crystal & space group & functional & remark & result \\
\hline
1L-GaS/1L-HfS$_2$ & - & HSE06 with r²SCAN's spin-orbit shift & - & calculated band gap of the bottom layer 2.01 eV; calculated band gap of the top layer 3.30 eV \\
monolayer MoS2 on Pb(111) & - & r²SCAN+rVV10 & - & unrelaxed W$_{sep}$ 0.448 J/m²; interlayer distance 3.23 Å; work function Φ of the contact 3.85 eV; vacuum level with the sheet relative to that without it 0.690 eV \\
film of tetragonal Hf$_3$Si$_2$(100) on cubic ZnS(110) & - & r²SCAN+rVV10 & - & smallest cross-interface atomic separation 2.34 Å; interface dipole potential -1.32 eV \\
full-Heusler Co$_2$FeAl(100)/tetragonal MgH$_2$(100) & - & r²SCAN+rVV10 with HSE06 band edges & this method failed a lab check: a barrier's change between two metals on one substrate & E$_c$ − E$_F$ at the interface 1.78 eV; E$_F$ − E$_v$ at the interface 3.10 eV \\
orthorhombic Ca$_2$PbTiO$_6$ & Pmn2$_1$, orthorhombic & DFT-PBEsol & - & magnetization M 0.00 μB per atom \\
WTa$_{3}$CN$_{3}$ & Pmm2 & DFT-r2SCAN & - & mass density 15.16 g/cm³; energy relative to competing phases 38 meV atom⁻¹; E$_{coh}$ per atom 7.75 eV/atom; density of states at the Fermi level 0.05 per eV per atom \\
Ca$_x$Pb$_{1-x}$TiO$_3$ (x = 0.5)/NaTa$_x$Sb$_{1-x}$O$_3$ (x = 0.25) heterojunction grown on CaTiO$_3$(001) & - & a dielectric-dependent hybrid with spin–orbit coupling & - & valence band lineup (first layer measured from the second layer) 2.44 eV; calculated band gap of the first layer 2.12 eV; calculated band gap of the second layer 4.85 eV \\
P42/mnm SnO2(100) on F-43m InSb(110) & - & r²SCAN+rVV10 & - & work of separation W$_{sep}$ 0.944 J/m²; smallest cross-interface atomic separation 2.16 Å; interface dipole potential 1.44 eV \\
CuZn2PS & P42/nmc & DFT-r2SCAN & - & magnetization M 0.00 μB per atom \\
film of hexagonal Nb$_2$AlC(10-10) on triclinic Fe$_3$Al$_2$Si$_3$(001) & - & r²SCAN+rVV10 & - & smallest cross-interface atomic separation 1.95 Å; interface dipole potential -0.324 eV \\
C2/m TaAs2(20-1) on F-43m BeTe(110) & - & r²SCAN+rVV10 & this method failed a lab check: work of separation & work of separation W$_{sep}$ 0.592 J/m² \\
Pm-3m HoTl(110) on F-43m ZnS(110) & - & r²SCAN+rVV10 with HSE06 band edges & this method failed a lab check: a barrier's change between two metals on one substrate; 4f levels left out & E$_c$ − E$_F$ at the interface 1.35 eV; E$_F$ − E$_v$ at the interface 2.06 eV \\